DFT results

At the r2SCAN+rVV10 level, BaSr$_{3}$Bi$_{2}$O in I4mm (T/K = 300) shows a median phonon group velocity (heat-carrying modes, minimum-κ direction) of 1.4 km s⁻¹ and a median phonon lifetime (heat-carrying modes, minimum-κ direction) of 34 ps.

At the r2SCAN level, ThAgPO in P4/nmm (T/K = 600) (remark: These force constants put the top of the spectrum at 499 cm⁻¹, where frozen waves give 563, so the fit is doubtful) shows a median phonon group velocity (heat-carrying modes, minimum-κ direction) of 1.5 km s⁻¹ and a median phonon lifetime (heat-carrying modes, minimum-κ direction) of 10 ps.